Task: estimate the SG4 result for neutral gold on the platinum site (Au_{Pt}) (site 2 of 2) in Zn10AuPt4 (C2/m) (45-atom supercell, referenced to the pure elements) (remark: doubtful: it includes the strain energy of another functional's geometry).
Answer: defect formation energy 0.54 eV

Task: estimate the DFT-PBEsol result for Cu4AuSn (C2).
Answer: reflectance R at λ = 589 nm 69.92 %, refractive index at a wavelength of 589 nm 1.666, 589 nm extinction coefficient 3.879, refractive index at a wavelength of 193 nm 1.339 and 193 nm extinction coefficient 1.885

Task: estimate the HISS result for an AgPtLa2Mg4(010) slab (Amm2) (4.4 Å thick film).
Answer: calculated bandgap energy 0.00 eV

Q: What does DFT-r2SCAN give for an Ag2Au8Cr(001) slab (P-1) (7.6 Å thick film) (remark: not the ground state)?
A: The mean nearest-neighbor separation is 2.775 angstrom, the film thickness t from the outermost nuclear positions is 6.496 angstrom and the separation of the closest pair of atoms is 2.738 angstrom.

Q: What does DFT (LDA) give for Hg4CdMgS6 (Cm) (remark: doubtful: it includes the strain energy of another functional's geometry)?
A: The formation enthalpy is -0.50 eV/atom.

Task: estimate the DFT-HSE06 result for the neutral sulfur vacancy (V_{S}) (next to 2 Pd and 1 S) in PdPtS4 (P21/c) (calculated in a cell of 24 atoms) (remark: doubtful).
Answer: calculated maximum gap around the Fermi energy 0.653 eV

Task: estimate the DFT-r2SCAN result for Sn2AgPd2 (P-3m1).
Answer: cell length a 4.561 angstrom, lattice parameter c 5.475 angstrom, density ρ 9.394 g cm⁻³, mean nearest-neighbor separation 2.732 angstrom and separation of the closest pair of atoms 2.714 angstrom

Q: What does DFT-HSE06 give for a Nb4B2SnS(11-20) slab (P-6m2) (8.2 Å thick film)?
A: The calculated bandgap energy is 0.00 eV.

Q: What does HISS give for nickel replacing vanadium (Ni_{V}) in V2MgO4 (I41/amd) (1 in every 8 substituted)?
A: The net spin magnetisation per cell is 1 Bohr magnetons and the maximum local spin moment is 1.751 Bohr magnetons.

Task: estimate the vdW-DF-C09 result for CuPt2Co (I4/mmm).
Answer: DOS near EF (about ±0.2 eV) 1.237 states/eV per atom, average band velocity magnitude at EF 2.717 10⁵ m/s, spin polarization P close to the Fermi level -65.36 % and maximum local spin moment 1.904 Bohr magnetons

Task: estimate the DFT-PBEsol result for a (111) surface slab of CmPd3 (roughly 7 Å in thickness, lead in place of the outermost curium).
Answer: magnetic moment 0.58 μB per atom

Task: estimate the mBEEF result for W2SSe2Te (P3m1).
Answer: calculated maximum gap around the Fermi energy 0.660 eV and calculated energy of the lowest unoccupied state relative to the highest occupied state 0.660 eV

Q: What does DFT-r2SCAN give for Sc8Si4Te3Se (R-3m)?
A: The density ρ is 4.294 g cm⁻³, the mean nearest-neighbor separation is 2.767 angstrom, the cell length a is 7.923 angstrom, the lattice parameter c is 19.92 angstrom, the mean Te–neighbor distance (6 nearest neighbors) is 2.958 angstrom and the mean Se–neighbor distance (6 nearest neighbors) is 2.902 angstrom.

Task: estimate the TASK result for CuAuNiCoN (Pmmm).
Answer: DOS near EF (about ±0.4 eV) 0.535 states/eV per atom, spin polarization P close to the Fermi level -59.61 % and maximum local spin moment 1.805 Bohr magnetons

Q: What does DFT-PBEsol give for an In2Pd(100) slab (I4/mcm) (6.5 Å thick film) (remark: doubtful)?
A: The DOS near EF (about ±0.2 eV) is 0.519 states/eV per atom.

Q: What does DFT-PBEsol give for gold replacing cobalt (Au_{Co}) (6-fold site) in Co7Hf4Si6 (Im-3m) (1 in every 14 substituted)?
A: The ΔE_sub is 1.22 eV.